DFT results

anatase cell of 8 TiO2 units with 1 Y and 1 Sb occupying Ti positions, stress-free Cm phase, most stable arrangement tested, ideal anatase frame with a ≤ b; LDA (remark: not checked against measurements; functionals disagree on whether it's polar; the cell is polar, so this may be a frozen ferroelectric's response; includes local shifts around the defects); ionic polarization P_ion (nominal charges): 6.6 μC cm⁻²